DFT results

When the (22-41)[1-100] symmetric tilt grain boundary of hcp Ru is calculated with r2SCAN, the minimum Ru-Ru distance is 2.43 Å.